DFT results

| Crystal | Symmetry | Functional | Remark | Energy of mixing ΔE_mix (reference states: Y2TaNbO8 and Y2SbNbO8, both in space group C2) [meV/atom] |
|---|---|---|---|---|
| Y4TaSbNb2O16 | C2 | r2SCAN | doubtful: it includes the strain energy of another functional's geometry | -0.861 |